Cs$_{3}$PO$_{4}$ (space group #146) by r2SCAN meta-GGA => mean atomic volume 22.5 Å³ per atom